Compound	Space group	Case	Theory	Remark	Result	expt.
(01-12)-oriented Ga2Au2Sb surface	#164	-	DFT (r2SCAN)	perhaps lowered by a distortion	surface energy σ 0.41 J/m2	-
Tb2Ir2Ge	C2/c	-	DFT (r2SCAN)	-	bulk modulus B0 128 GPa	-
Ti5Se	#12	-	DFT (r2SCAN)	-	magnetization M 0.00 Bohr magnetons per atom	-
Mn3CoSi	P213	-	DFT (r2SCAN)	-	E_form -0.28 eV per atom	-
In8Ca3Li3	#71	-	r2SCAN+rVV10	-	average volume per atom 24.3 Å^3/atom	-
V5Te8	C2/m	(010) surface	DFT (r2SCAN)	-	surface energy σ 0.50 J/m2	-
Ta2Sb4O11	#2	-	DFT (r2SCAN)	-	E_form -2.08 eV per atom	-
Ag2ZnSiTeS3	Cm	-	hybrid DFT (HSE06)	-	calculated minimum vertical gap between the valence and conduction bands 1.78 eV; calculated electronic band gap Eg with SOC included 1.62 eV	-
Zn2GaO2N	Cmc21	-	hybrid DFT (HSE06)	-	calculated minimum vertical gap between the valence and conduction bands 2.39 eV	-
Sc21N13	R3	no spin	DFT (r2SCAN)	-	E_form -1.62 eV per atom	-
(001)-oriented Al7Pt4Ca3 surface	#12	-	RPBE	-	RPBE adsorption energy of N -1.19 eV	-
SnWO4	Pnna	-	hybrid DFT (HSE06)	-	calculated energy band gap 1.87 eV	band gap = 1.7 eV (α (orthorhombic), indirect, approximate)